Ni segregated at the Σ3 (111)[1-10] symmetric tilt grain boundary in fcc Cu, substituting for Cu on the boundary plane, one solute atom per 0.66 nm² by r2SCAN (remark: this method missed its lab check) => segregation energy relative to a substitutional site in bulk Cu (negative = favorable segregation) 0.03 eV
F at the Cu/TaN coincidence phase boundary, (111) plane of Cu against the Ta-terminated (0001) plane of WC-type TaN, substituting for Cu 0.3 Å from the interface plane, one solute atom per 0.66 nm², matched at 4:3 surface cells, rotated by 30°, TaN strained by -0.6% and -0.6% by r2SCAN (remark: not checked against measurements; an idealized interface, with no sites tried inside the TaN; the two sides sheared, so it depends on the coverage) => segregation energy relative to a substitutional site in bulk Cu (negative = favorable segregation) -0.57 eV